According to r2SCAN meta-GGA, RbAg(SO4)2 (C2/m) has a m*h,b of 1.4 m_e and an effective mass of holes normal to the (100) plane of 24 m_e.
According to r2SCAN meta-GGA, RbLiRhF6 (P312) has a mh* (ab plane) of 17 m_e and a mh* (∥ c) of 45 m_e.
According to r²SCAN+U, BaCrF5 (P212121) has a m*h,b of 16 m_e.
At the r²SCAN+U+rVV10 level, CsK2TiBr6 (P1) shows a hole effective mass at 2° from the a* axis of 10 m_e and a mh* at 5° from [01−1] of 21 m_e.
At the r²SCAN+rVV10 level, C4H6AgN3 (I-42d) shows a mh* (ab plane) of 16 m_e and a mh* (∥ c) of 2.3 m_e.
At the r2SCAN meta-GGA level, Rb2NaZn2F7 (I4/mmm) shows a mh* (ab plane) of 1.7 m_e.
At the r2SCAN meta-GGA level, CaPdF4 (I-4m2) shows a mh* (ab plane) of 6.0 m_e and a mh* (∥ c) of 4.4 m_e.
According to r²SCAN+rVV10, C4H4N2O3 (P21/c) has a mh* at 5° from [101] of 2.6 m_e and a [10−1] hole mass of 20 m_e.
According to r²SCAN+rVV10, K2NaInBr4 (P2/m) has a hole mass 3° off the ab-plane normal of 1.1 m_e, a m*h,b of 5.3 m_e and a m* of holes at 3° from the a-axis of 6.3 m_e.
At the r²SCAN+rVV10 level, Rb2ReOCl5 (I4mm) shows a mh* (ab plane) of 1.6 m_e.
According to r2SCAN meta-GGA, CuTcO4 (Cmcm) has a mh* (∥ c) of 0.92 m_e, a hole effective mass along a of 1.9 m_e and a m*h,b of 7.2 m_e.
According to r²SCAN+rVV10, Rb2RuCl5F (I4mm) has a mh* (ab plane) of 1.9 m_e.